Within r2SCAN meta-GGA, tetragonal Hg2CuBSe4 in I-42m, tetragonal is found to have a formation energy per atom of -0.17 eV per atom.
Within r2SCAN meta-GGA, orthorhombic ZnSc2S in Cmcm, orthorhombic is found to have a magnetization M of 0.00 Bohr magnetons per atom.
alpha-Ga5Fe6(010) surface was studied in r2SCAN meta-GGA, where its surface energy γ equals 1.72 J/m^2.
The (114) surface of Ta3Mo in Immm was studied in r2SCAN meta-GGA, where its electron work function equals 4.10 eV.
Within r2SCAN meta-GGA, the (201) surface of CaIr2GaSi in P4/nmm is found to have a surface energy γ of 1.60 J/m^2.
Within r2SCAN meta-GGA, tetragonal Al2ZnHf(101) surface in P4/mmm, tetragonal is found to have an electron work function of 4.06 eV.
Within r2SCAN meta-GGA, tetragonal Al4Mn in I4/m, tetragonal is found to have an average Al 2p3/2 screening shift of 0.05 eV.
orthorhombic NiTi4C2(023) surface in Cmcm, orthorhombic (nonmagnetic calculation) was studied in r2SCAN meta-GGA, where its electron work function equals 3.87 eV.
orthorhombic PtNi2Y6 in Immm, orthorhombic was studied in r2SCAN meta-GGA, where its ξ_clean equals 248 nm, its λL (clean limit, r2SCAN) equals 155 nm, its λ⟨ω²⟩ (r2SCAN) equals 76 meV² and its logarithmic average phonon frequency ω_log in r2SCAN equals 10.0 meV.
Within HSE06 hybrid DFT, Na4GeO4 in P-1 is found to have a calculated direct gap Eg^dir of 4.75 eV.
B32 GaLi was studied in r2SCAN, with independent particles, where its extinction coefficient κ of the film at a wavelength of 193 nm equals 2.15, its film RI at 193 nm equals 0.40 and its film thickness required to reach an optical density of 3 at 193 nm equals 55 nm.
Within r2SCAN meta-GGA, tetragonal SnIn2ZnSr(110) surface in I4mm, tetragonal is found to have a surface energy γ of 0.53 J/m^2.
V2WCr in Immm was studied in r2SCAN meta-GGA, where its mean atomic volume equals 13.4 Å³ per atom.
Within HSE06 hybrid DFT, tetragonal lanthanum vanadate is found to have a calculated direct gap Eg^dir of 4.61 eV.
orthorhombic ScAgSe2 in P2_12_12_1, orthorhombic was studied in HSE06 hybrid DFT, where its magnetization M equals 0.00 Bohr magnetons per atom.
tetragonal AlInCu2Se4(102) surface in I-4, tetragonal was studied in r2SCAN+rVV10, where its surface energy γ equals 0.63 J/m^2.